Computed values

Within r2SCAN meta-GGA, lanthanum niobate (space group No. 15) is found to have a net magnetic moment μ of 0.00 μB per atom.
X2-scandium oxyorthosilicate was studied in r2SCAN meta-GGA, where its density equals 3.51 g/cm3, its energy above the lowest-energy combination of other phases equals 15 meV per atom and its cohesive energy per atom equals 6.92 eV per atom. Experiment gives Sc2SiO5 (C2/c) a density of 3.52 g/cm³ (monoclinic C2/c, single crystal).
In₂SnS (space group No. 122) was studied in HSE06 hybrid DFT, where its theoretical energy gap equals 0.18 eV.
Within r2SCAN meta-GGA, Zr₂O (space group No. 74) is found to have an atomic volume of 16.1 A^3/atom.